{"formula": "copper (Cu)", "sg": "Fm-3m, cubic", "case": "free-standing (111) slab, 3.1 nm thick,, thickness: 15 atomic layers, adsorbate: F (ordered, top side only), coverage: 9 atoms/nm²", "xc": "r²SCAN", "remark": "not checked against measurements", "energy of adsorption per fluorine atom from 1/2 F2, negative when bound, neglecting zero-point vibrations [eV]": -2.97}
{"formula": "TiSi2", "sg": "Fddd", "case": "free-standing 1.07 nm thick (001) film, with a the shortest axis and c the longest, 5 atomic layers, with 5.1 F atoms/nm² adsorbed in an ordered layer on the top face", "xc": "PBEsol on rescaled r²SCAN geometries", "remark": "not checked against measurements", "energy of adsorption per fluorine atom from 1/2 F2, negative when bound, neglecting zero-point vibrations [eV]": -4.44}
{"formula": "Rh", "sg": "Fm-3m", "case": "free-standing 1.14 nm thick (100) film, 6 atomic layers, with 6.9 F atoms/nm² adsorbed in an ordered layer on the top face", "xc": "PBEsol on rescaled r²SCAN geometries", "remark": "not checked against measurements", "energy of adsorption per fluorine atom from 1/2 F2, negative when bound, neglecting zero-point vibrations [eV]": -2.82}
{"formula": "niobium arsenide (NbAs)", "sg": "I41md, tetragonal", "case": "free-standing (001) slab, 1.18 nm thick,, 8 atomic layers thick, inequivalent surfaces, Nb-terminated top covered by an ordered fluorine overlayer at 8.3 atoms nm⁻²", "xc": "r²SCAN", "remark": "not checked against measurements; for the clean film: magnetic here, unlike the bulk, perhaps spuriously", "energy of adsorption per fluorine atom from 1/2 F2, negative when bound, neglecting zero-point vibrations [eV]": -4.64}